Compound & Symmetry & Case & Method & Result \\
\hline
Hf3SiO8 & Immm & -0.8% uniaxial strain along [010] & SevenNet-0 (machine-learned potential) & strain energy 0.893 meV/atom; uniaxial stress σ (positive in tension) -3.127 GPa \\
Pt2Pb7Sn & Cm & +0.5% biaxial strain in the (001) plane & PET-OMAD-S (machine-learned potential) & strain energy 0.319 meV/atom; average in-plane stress (tensile positive) 0.374 GPa \\
Al2Ga3InP6 & Pm & +0.5% [010] uniaxial strain & GFN1-xTB (tight binding) & strain energy 0.171 meV/atom; uniaxial stress σ (positive in tension) 0.486 GPa \\
SnC & P63mc & -2.4% [1-100] uniaxial strain & PET-MAD-S 1.6 (machine-learned potential) & strain energy 6.580 meV/atom; uniaxial stress σ (positive in tension) -5.441 GPa \\
Ir3RhO8 & Cmmm & +2% (001) biaxial strain, out-of-plane dimension fixed & MACE-MPA-0 (machine-learned potential) & strain energy 12.99 meV/atom; average in-plane stress (tensile positive) 9.006 GPa \\
Mo4Nb2WNi & P4/mmm & ε_biax = +1% in the (001) plane & PET-MAD-S 1.6 (machine-learned potential) & strain energy 2.825 meV/atom; average in-plane stress (tensile positive) 2.844 GPa \\
TaNi3 & Pmmn & -2.4% uniaxial strain along [001] & PET-OMat-S (machine-learned potential) & strain energy 5.875 meV/atom; uniaxial stress σ (positive in tension) -6.421 GPa \\
Sn5SiGe6 & P31m & +2% biaxial strain in the (0001) plane & PET-OMat-S (machine-learned potential) & strain energy 8.051 meV/atom; average in-plane stress (tensile positive) 2.128 GPa \\
AlGa3P2As2 & Cm & ε = +1.5% along [001], all other strain components zero & PET-OMat-S+D3(BJ) (machine-learned potential) & strain energy 2.160 meV/atom; uniaxial stress σ (positive in tension) 2.106 GPa \\
2H-WSSe & P63mc & +4.5% shear strain between [1-100] and [11-20] & PET-MAD-S 1.6+D3(BJ) (machine-learned potential) & strain energy 10.68 meV/atom; shear stress 3.941 GPa \\
SiGe7 & Amm2 & +3.6% [100]/[010] shear strain & DFT (PBE) & strain energy 3.219 meV/atom; shear stress 1.260 GPa \\
ZnMgO2 & R-3m & +2% [0001] uniaxial strain & r2SCAN meta-GGA & strain energy 3.530 meV/atom; uniaxial stress σ (positive in tension) 6.020 GPa \\
ZnNa2Br4 & Pnma & -2.25% (001) biaxial strain, out-of-plane dimension fixed & r2SCAN meta-GGA & strain energy 3.773 meV/atom; average in-plane stress (tensile positive) -0.850 GPa \\
γ-Co2SiO4 & - & ε_biax = +0.8% in the (110) plane & rigid-ion Morse (force field) & strain energy 1.281 meV/atom; average in-plane stress (tensile positive) 2.625 GPa \\
anti-Ruddlesden-Popper Sr4Sb2O & - & +6.75% [100]/[001] shear strain & vdW-DF2 & strain energy 11.18 meV/atom; shear stress 1.644 GPa \\
LiRuN & P63mc & +2.4% biaxial strain in the (0001) plane & TPSS & strain energy 18.29 meV/atom; average in-plane stress (tensile positive) 9.363 GPa \\
Al5Co2 & P63/mmc & +2.4% (0001) biaxial strain, out-of-plane dimension fixed & PET-MAD-S 1.6 (machine-learned potential) & strain energy 13.73 meV/atom; average in-plane stress (tensile positive) 6.480 GPa \\
L10 PdZn & P4/mmm & +2% uniaxial strain along [100] & MACE-MPA-0 (machine-learned potential) & strain energy 1.030 meV/atom; uniaxial stress σ (positive in tension) 0.903 GPa \\
Cu2CaO4 & I41/a & ε_biax = -3% in the (001) plane & r2SCAN meta-GGA & strain energy 14.77 meV/atom; average in-plane stress (tensile positive) -7.126 GPa \\
Ta2ScYO8 & P2 & +2% [010] uniaxial strain & MACE-MPA-0 (machine-learned potential) & strain energy 1.879 meV/atom; uniaxial stress σ (positive in tension) 2.424 GPa \\
ZnCd4Mg2S7 & R-3m & ε_biax = +1% in the (0001) plane & DFT (PBE) & strain energy 1.640 meV/atom; average in-plane stress (tensile positive) 1.342 GPa \\
Ga4SeS3 & - & freestanding sheet, uniaxial strain ε_yy = +0.8%, y in-plane and ⊥ shortest lattice vector & DFT (PBEsol) & strain energy 0.349 meV/atom; uniaxial stress (tension positive) 0.592 N/m \\
Sn2Mn3V3 & Amm2 & ε_biax = -0.8% in the (001) plane & SevenNet-l3i5 (machine-learned potential) & strain energy 1.207 meV/atom; average in-plane stress (tensile positive) -1.638 GPa \\
AlCuAgCo & I-4m2 & ε_biax = -2% in the (001) plane & PET-OMat-S (machine-learned potential) & strain energy 5.032 meV/atom; average in-plane stress (tensile positive) -3.190 GPa \\